DFT results

## ordered Ba0.5Ca0.5Al2O4 (Pm), -2.25% (100) biaxial strain
rigid-ion Morse (force field) results
E(ε) − E(0): 9.517 meV atom⁻¹
avg. in-plane stress (+ = tension): -6.365 GPa